Calculated properties

[PBEsol] cubic barium titanium tin oxide Ba2TiSnO6 (space group Fm-3m) (remark: without LO-TO splitting): top zone-centre optical mode = 751 cm⁻¹
[MACE-MPA-0 (machine-learned potential)] trigonal lanthanum scandium oxide La3ScO6 (space group P3m1): softest optical mode frequency at q = 0 (negative if unstable) = -55.12 cm⁻¹
[optB88-vdW] rhombohedral Ru4Ge3C (space group R3): V/N = 14.1 A^3/atom
[PBE] WPCl, nanosheet, ε_biax = +2% in plane (remark: doubtful): electron affinity χ = 5.50 eV
[PBE] monoclinic indium gallium aluminum nitride In3Ga2AlN6 (space group Cm), +1% strain along [001], no Poisson relaxation: average nearest-neighbor distance ⟨d_NN⟩ = 2.022 Å, shortest N–X distance (X in the first shell) = 1.916 Å, longest N–neighbour distance in the first coordination sphere = 2.252 Å
[LDA] tetragonal strontium dioxide (space group I4/mmm), in the unit cell of BaO2 (remark: doubtful): conduction-band effective mass = 0.65 mₑ
[PBE] cubic pyrochlore lead pyrotantalate: conduction-band effective mass = 1.02 mₑ
[PBE+D3(BJ)+U] orthorhombic lanthanum cerium oxide La3CeO4 (space group Amm2), P = 15 GPa: Fermi-level density of states = 0.868 states/eV per atom, spin polarization ratio near the Fermi energy = 26.61 %, maximum atom-resolved spin moment = 0.981 μ_B
[PBE] Fe3Pd2 (space group P4/mmm), on the lattice of Fe3Ni2: average nearest-neighbor distance ⟨d_NN⟩ = 2.464 Å, average distance from the Pd site to its 12 nearest neighbors = 2.556 Å
[PBEsol] rhombohedral bismuth iron sulfide BiFeS3 (space group R3m), P = 8 GPa: N(E) within ~0.2 eV of E_F = 0.684 states/eV per atom, spin polarization ratio near the Fermi energy = -19.86 %, maximum atom-resolved spin moment = 1.229 μ_B
[MACE-MPA-0 (machine-learned potential)] cubic NiCoAl intermetallic (space group F-43m): V/N = 13.9 A^3/atom
[HSE06@PBE] zinc-blende ZnSe (space group F-43m): theoretical minimum vertical band gap = 2.559 eV; vs measured: band gap 2.7 eV (zincblende, 298 K)
[PBEsol] pyrochlore-type lanthanum zirconium oxide: a-axis length = 10.73 Å, crystallographic density D_x = 6.151 g/cc, average nearest-neighbor distance ⟨d_NN⟩ = 2.156 Å; vs measured: a = 10.793 Å (298 K), density 6.0941 g/cm³ (pyrochlore, ceramic, theoretical density from XRD cell, X-ray lattice parameter)
[PET-MAD-S 1.6 (machine-learned potential)] B3 magnesium selenide: V/N = 26.4 A^3/atom
[PBE+D3(BJ)] orthorhombic ordered TiCl1.5I1.5 (space group Amm2): a-axis length = 5.917 Å, b = 11.60 Å, lattice parameter c = 6.881 Å, crystallographic density D_x = 4.097 g/cc, average nearest-neighbor distance ⟨d_NN⟩ = 2.547 Å, shortest Ti–X distance (X in the first shell) = 2.420 Å
[PET-OMat-S (machine-learned potential)] rhombohedral ordered In0.2Ga0.8As (space group R3m), P = 8 GPa: V/N = 22.4 A^3/atom
[SevenNet-l3i5 (machine-learned potential)] D023 zirconium trialuminide (space group I4/mmm), ε_biax = +2% in the (001) plane: strain energy E_s = 6.355 meV atom⁻¹, average in-plane stress (tensile positive) = 2.768 GPa
[AM05] YScGaN3 (space group Imm2): hole effective mass (harmonic mean over directions) = 0.438 mₑ
[PBE] rhombohedral PbSi4C5 (space group R3m): hole effective mass (harmonic mean over directions) = 0.608 mₑ
[rev-vdW-DF2] monoclinic Sn2OH2 (space group C2/m), ε_biax = +0.75% in the (010) plane: a-axis length = 9.118 Å, b = 7.687 Å, lattice parameter c = 4.915 Å, crystallographic density D_x = 4.943 g/cc, average nearest-neighbor distance ⟨d_NN⟩ = 2.003 Å, shortest Sn–X distance (X in the first shell) = 1.921 Å
[MACE-MPA-0 (machine-learned potential)] tetragonal LiAg2Sn intermetallic (space group P42/mmc): arithmetic mean of the Voigt and Reuss shear moduli = 13.95 GPa, aggregate Young's modulus Y (VRH) = 38.47 GPa, largest normal-mode wavenumber at the simulation cell's Brillouin-zone center = 348.8 cm⁻¹, relative energy vs. Fm-3m ordering = 84.51 meV atom⁻¹, polycrystalline Poisson's ratio ν (Hill average) = 0.379
[PBE] zinc-blende ZnS (space group F-43m): static ε_r = 9.4; vs measured: static permittivity 8.1 (zincblende)
[PBEsol] SnSi2O6 (space group C222): formation enthalpy = -2.33 eV per atom
[PBEsol] tetragonal gallium aluminum arsenide GaAl2As3 (space group I-4m2) (remark: without LO-TO splitting): top zone-centre optical mode = 383 cm⁻¹
[PBEsol] rhombohedral CdPbSSe (space group R3m), (11-20) in-plane biaxial strain of +1.5%, no out-of-plane cell relaxation: theoretical minimum vertical band gap = 0.841 eV
[PBE+D3(BJ)] trigonal Ga4TeSeS2 (space group P3m1): single-crystal elastic constant C13 = 11.53 GPa, single-crystal elastic constant C33 = 39.10 GPa, single-crystal elastic constant C44 = 10.63 GPa
[LDA] Zn3MoN4 (space group P21) (remark: doubtful: it includes the strain energy of another functional's geometry): formation enthalpy = -0.32 eV per atom
[PBE] rhombohedral yttrium indium nitride YInN2 (space group R-3m): conduction-band effective mass = 0.18 mₑ
[HSE06] AgPb4O4Cl, nanosheet, ε_biax = -0.5% in plane: ionization potential (IP) = 6.36 eV
[PBE] orthorhombic SrPbGeO4 (space group P212121), ε_biax = +2.25% in the (010) plane (remark: doubtful): conduction-band effective mass = 0.92 mₑ
[mBJ] trigonal In2SSe2 (space group P-3m1): conduction-band effective mass = 0.35 mₑ
[HSE06@PBE] rhombohedral potassium bismuth oxide KBiO2 (space group R-3m), P = 7.5 GPa: theoretical bandgap energy = 1.90 eV